First-principles data

When HfO2 (polar orthorhombic Pca2₁) doped with Gd on 6.25% of the cation sublattice and charge-balanced by vacancies on 1.56% of O sites (uniform switching with polar-spacer interchange, (001) film, ε_biax = -2%, one quasirandom Hf30Gd2O63 cell) is calculated with r2SCAN (remark: not checked against measurements), the polarization switching barrier is 71.8 meV per formula unit, the relative energy of the reversed state (initial state = 0, dopants not redistributed) is 24.9 meV per formula unit and the half of the polarisation reversal 2P_s along the c-axis is 53.7 μC cm⁻². When interstitial O atom in the vicinity of the a-Al2O3/a-In3GaZn2O8 interface (2.9 Å into the amorphous Al2O3 from interface 2, bonded to 2 Al + 1 In at charge +2, bonded to 2 Al + 1 Zn at charge -2, Fermi level at the VBM of amorphous In3GaZn2O8, against O2 molecules) is calculated with HISS (remark: one site in one model; includes a wider rearrangement of the stack; the defect moves or rebonds away from this site; its depth differs with its charge; not checked against measurements), the defect formation energy E_f for q = +2 is -1.38 eV. When adsorbed cyclo[CH(SiI)CHCHCHCH] on tetragonal MoSi2(110) with Mo/Si termination is calculated with r2SCAN+rVV10//rev-vdW-DF2 (remark: the same calculation in rev-vdW-DF2 missed its lab check; some starts fell apart, so it may be short-lived), the formation energy referenced to gas-phase HI, SiH4, CH4 and H2 is 3.38 eV. We ran r2SCAN on N on O's site in hexagonal La2O3 (P-3m1) (charge +4, at a 4-fold site of O, C1 but nearly Cs symmetry, local vibrational mode: the 3rd highest of 3, mostly of atoms other than the defect's N) (remark: its lab check passed, but had no case like this) and found that its isotopic shift in harmonic frequency on replacing the defect's ¹⁴N with ¹⁵N is -1.9 cm-1.